DFT results

PBE+D3(BJ) predicts that a two-dimensional (2D) nanosheet of ordered AlTe0.5Se0.5 (R3m, rhombohedral) (2 layers) (remark: doubtful) has an ionization energy of 5.4 eV.
DFT-PBEsol gives GaAlB2N4(010) (Cm, monoclinic) (7.1 Å film) an ionization energy of 5.3 eV.
WC predicts that a two-dimensional (2D) nanosheet of SnBiSbTe4 (R3m, rhombohedral) (1 layer) (remark: doubtful) has an ionization energy of 5.0 eV.
HSE06@PBE predicts that MgGeN2(11-20) (P3m1, trigonal) (8.0 Å film) has an ionization energy of 5.8 eV.
DFT-PBE predicts that GeSi5(100) (Imm2, orthorhombic) (7.8 Å film, hydrogen-capped) has an ionization energy of 4.7 eV.
DFT-PBEsol predicts that ordered In0.8Ga0.2Sb(100) (Imm2, orthorhombic) (6.8 Å film) has an ionization energy of 4.6 eV.
DFT-PBEsol predicts that CdZnSSe(11-20) (R3m, rhombohedral) (4.0 Å film) has an ionization energy of 5.9 eV.
PBE+D3 predicts that a two-dimensional (2D) nanosheet of 1T-SnSe2 (2 layers) has an ionization energy of 6.1 eV.